Simulation summary

Crystal; Symmetry; Method; G_H [GPa]; E_Hill [GPa]; C11 [GPa]; C12 [GPa]; C13 [GPa]; C33 [GPa]
Ni3Pt2Pd3; R3m; PET-OMat-S (machine-learned potential); 70.15; 187.5; 303.6; 148.0; 125.3; 319.2